First-principles data

formula; case; functional; remark; shortest bond from adsorbate F to surface Ti [angstrom]
atomic F adsorbed on hydroxylated anatase TiO2(001), with 4.7 terminal OH per nm²; coverage of 0.78 nm⁻²; r2SCAN+rVV10; the real surface's reconstruction is left out; 1.91
F2 adsorbed on TiN(111), with a full layer of NH in the places of the next N; coverage 1.08 per nm², reacted: split into 2 × F (on Ti), 1 F-F bond opened; rev-vdW-DF2; an idealized termination; 1.84